PBEsol run on Mg-Sc-Ni compound MgSc₃Ni₈ in Cm, #8, Cu-for-Ni substitution (Cu_Ni) (site 1 of 4), site fraction 1/24 finished: substitution energy E_sub = 0.3 eV
PBEsol run on ZrTiAg in P4/nmm, (100) surface, 10.4 Å film finished: surface energy = 1.9 J/m2
HSE06 run on Ru2Co3Ni2 in Cm, (010) surface, 3.6 Å film finished: density of states N(E) averaged over approximately E_F ± 0.2 eV = 0.224 states/eV per atom, spin polarization near the Fermi level = 3.61 %, maximum local spin moment = 2.284 μ_B
r²SCAN run on Zr3Nb2CN4 in Cm, neutral N vacancy (site 1 of 4), 30-atom cell, from the pure elements finished: formation energy = 2.5 eV
SevenNet-0+D3(BJ) (machine-learned potential) run on indium gallium aluminum antimonide (In₃GaAlSb₅) in Imm2, #44, neutral antisite Ga on the Sb sublattice (Ga_Sb) (site 3 of 5), relative to the pure elements, supercell of 30 atoms finished: formation energy = 0.7 eV
PBEsol run on (010) orthorhombic zinc germanium dinitride surface in Pna2₁, #33, film thickness 6.4 Å finished: average distance from each atom to its closest neighbor = 1.854 Å, film thickness (nucleus to nucleus) = 5.197 Å, closest atom–atom distance = 1.780 Å
r2SCAN+D3(BJ) run on Zr4S5SeTe2 in Pm, Br substituting for S (site 5 of 5), 1 in 15 finished: unit-cell edge length a = 9.042 Å, b-axis lattice constant = 3.769 Å, c-axis length = 9.147 Å, ⟨d⟩ from the doped site to its 3 NNs = 2.865 Å, change in average atomic volume = 0.779 %
PBEsol run on Ni-Au-Zn compound NiAu₂Zn, slab cut parallel to the (110) plane, approximately 8 Å thick, with Ag on the outermost Au sites finished: calculated band gap E_g = 0.0 eV
LDA run on TiIrCoSi in F-43m, (110) surface, 6.3 Å film (remark: not the ground state; doubtful: it includes the strain energy of another functional's geometry) finished: surface energy = 1.9 J/m2
HSE06 run on strontium rhodium iridium germanide (SrRhIrGe₂) in I4̄m2, #119, neutral Rh vacancy (V_Rh), relative to the pure elements, supercell of 25 atoms (remark: doubtful: it includes the strain energy of another functional's geometry) finished: formation energy = 2.2 eV
r2SCAN+rVV10 run on Tl4Br3At in Cmmm, Hg substituting for Tl (next to 2 At and 4 Br), 1 in 16 finished: total spin moment m_s of the cell = 1 μ_B, maximum local spin moment = 0.385 μ_B
r²SCAN run on ordered In₀.₂₅Al₀.₇₅As in Pmm2, #25, Ga-for-In substitution (Ga_In), site fraction 1/4 finished: unit-cell edge length a = 4.068 Å, b-axis lattice constant = 8.138 Å, c-axis length = 5.753 Å, ⟨d⟩ from the doped site to its 4 NNs = 2.468 Å, change in average atomic volume = -1.337 %